DFT results

compound  case  method  remark  result
a-InGaZnO4 at a low density of 5.24 g/cm³  O atom (neighbours Ga at 1.90 Å (which has 4 O), Ga at 1.96 Å (3 O), Ga at 1.99 Å (4 O); 2.03 Å from the defect) at an O vacancy (charge 0; the missing O was bonded to 2 Ga and 1 Zn; nearest metals Ga at 1.7 Å, Ga at 1.8 Å, Zn at 1.9 Å, Zn at 2.9 Å and Zn at 3.6 Å)  LAK ΔSCF on r2SCAN geometries  not checked against measurements; a learned potential made the glass  O 1s BE shift vs. mean O BE of the defect-free film 0.48 eV
pair of neutral Sc and Ag atoms in vacuum  state: lowest found, energy reference: free atoms  scalar-relativistic Hartree-Fock  not checked against measurements  interaction energy at a separation of 0.25 Å 10185.2 eV; interaction energy at a separation of 0.3 Å 6741.0 eV; interaction energy at a separation of 0.35 Å 4529.6 eV; interaction energy at a separation of 0.4 Å 3174.3 eV; interaction energy at a separation of 0.45 Å 2294.5 eV; interaction energy at a separation of 0.5 Å 1700.5 eV
bare NiSi(010), in the setting Pnma, whose b is the shortest axis  C atom (bonded to 3 H and N; one of 2 alike) of intact adsorbed SiMe3(NMe2), coverage 0.89 per nm²  r2SCAN on r2SCAN+rVV10 geometries  the thin slab distorts; the surface is metastable, as it has a lower form  Bader charge on C in the ground state 0.25 e; net Bader charge of the core-ionized carbon atom, core-hole charge included -0.83 e; ΔN_Bader of the adsorbate (core-hole state minus ground state, overestimates charge transfer) 0.39; range of initial-state C 1s core-level shifts among like atoms (max − min) 0.10 eV
gas-phase dissociative electron attachment e⁻ + Nb(NEt2)2 → Nb(NEt2) + NEt2⁻  -  ωB97M-V//ωB97X-D3(BJ)  not checked against measurements  Eth (thermochemical, 0 K) 3.01 eV
the reaction CH3CCH2* + O* → CH3CCH* + OH* on Mo(110)  -  harmonic transition-state theory on optB88-vdW//rev-vdW-DF2  the same calculation in rev-vdW-DF2 missed its lab check on barriers; a lower path, on which other bonds change too, may exist  log10(kf/s⁻¹) at 200 °C, per site at unit coverages 0.3; log10(kf/s⁻¹) at 300 °C, per site at unit coverages 2.6; log10(kf/s⁻¹) at 400 °C, per site at unit coverages 4.3; log10 of the reverse rate coefficient in s⁻¹ per surface site at 300 °C, for unit coverages of the reacting species 2.3
MnCl2(10-14)  reaction Mn(hfac)* + Cl* + Hhfac(g) → Mn(hfac)2* + HCl(g) at a top Mn atom (originally bonded to 5 Cl), 1.58 nm² cell  HSE06-D3(BJ)//r2SCAN+rVV10  not checked against measurements  reaction energy of the ligand's uptake 0.17 eV
reaction Ru(EtCp)2(g) + 1/2 Si2H6(g) → RuSi(s) + 2 cyclo[C(CHCH3)CHCHCHCH](g) + 5/2 H2(g)  -  ωB97M-V with measured sublimation enthalpies and rev-vdW-DF2's formation energy of the solid  this method missed its lab check  ΔH_rxn(298 K) 1.09 eV
AlCl3 adsorbed on the Al/Sc-terminated Al3Sc(111) surface  -  rev-vdW-DF2  this method missed its lab check  ΔE_ads (negative for stable adsorption) -1.80 eV; ΔEf (vs. Al(s), HCl(g), H2(g)) -4.80 eV
non-crystalline In–Ga–Zn oxide with [In]:[Ga]:[Zn] = 3:1:2  In atom (with a share of the trapped electrons; neighbours O at 2.13, 2.17 and 2.30 Å; nearest metal Ga at 2.59 Å; 5.25 Å from the defect) at an O vacancy holding one H (charge -1; as H on metal; the missing O was bonded to 2 In and 1 Ga; nearest metals In at 2.0 Å, In at 2.3 Å, Ga at 2.4 Å, Ga at 3.0 Å and Zn at 3.5 Å)  HSE06 ΔSCF on r2SCAN geometries  not checked against measurements; a learned potential made the glass; metals trap two of the electrons, and in HSE06 such forms are almost never as stable as charge +1; without the cell's charged background, about 0.2 eV higher per unit of positive charge  In 3d BE shift vs. mean In BE of the defect-free film -0.10 eV
fluorinated monoclinic HfO2(-111), with 18.3 F per nm²  surface Hf atom (bonded to 3 O and 4 F; 2.2 Å below the surface's top heavy atom; one of 3 alike)  r2SCAN ΔSCF on r2SCAN+rVV10 geometries  its lab check passed, but had no case like this; the surface is metastable, as it has a lower form; less sure for a transition metal in a compound  ΔEB(Hf 4f7/2) relative to the substrate line 0.93 eV; initial-state component of the Hf 4f7/2 binding energy shift with respect to the substrate line 0.59 eV; Hf 4f7/2 final-state shift vs. the substrate line 0.34 eV
gas-phase dissociative ionization e⁻ + SiMe(NH2)3 → SiMe(NH2)2⁺ + NH2 + 2 e⁻  -  PBE0-D3(BJ)//ωB97X-D3(BJ)  not checked against measurements  Eth (thermochemical, 0 K) 10.04 eV
beta-Si3N4  germanium-vacancy pair (Ge_Si–V_N), defect charge -3, N site with CN = 3, host d(N–Si) = 1.73–1.74 Å  r2SCAN  -  Si Bader charge (one atom, 3.2 Å from the defect center) 3.09 e; average Bader charge of 2 N atoms 3.3 Å from the defect center -2.33 e; N Bader charge (one atom, 3.5 Å from the defect center) -2.33 e; average Bader charge of 2 N atoms 3.6 Å from the defect center -2.33 e; Si Bader charge (one atom, 3.8 Å from the defect center) 3.09 e
HCl adsorbed on AlN(10-10) with one NH2 on each top Al and one H on each top N  coverage 1.08 per nm², reacted: split into Cl (unbound) and H (on N), 1 Cl-H bond opened  RPBE-D3//r2SCAN+rVV10  not checked against measurements; other products may be lower  reactive adsorption energy from the gas (negative if exothermic) -1.46 eV
methylated amorphous SiO2 (a model of SiOCH), with 2.8 Si-CH3 and 1.4 OH per nm²  reaction OH* + triazole → C2H2N3* + H2O (triazole = 1,2,4-triazole), 1.45 nm² cell, gas at 10 Pa  transition-state theory on optB88-vdW//r2SCAN+rVV10  r2SCAN+rVV10 missed its lab check on sticking probabilities; one patch of a glass that a learned potential made; the slab may have a lower form  activation energy for reaction out of the adsorbed state from the Arrhenius equation at 250 °C 1.50 eV; log10(k/s⁻¹) from the adsorbed state at 250 °C -2.3; log10(k_rev/s⁻¹) at 250 °C 8.6; log10 of the reaction probability per impingement at T = 250 °C -9.9
the reaction CH2CHCC* → CHCHCC* + H* on Cu(111)  -  RPBE//rev-vdW-DF2  -  energy barrier for the surface reaction from the adsorbed initial state 1.71 eV
Si(100)-(2×1):H with one H per dimer atom  reaction Si-H* + TiBr4 → Si-Br* + TiHBr3, surface cell area 1.18 nm²  HSE06-D3(BJ)//r2SCAN+rVV10  not checked against measurements  energy of the adsorbed products relative to the separated reactants 0.16 eV; reaction energy including product desorption, relative to the separated reactants 0.81 eV; ΔE_des (gaseous product) 0.65 eV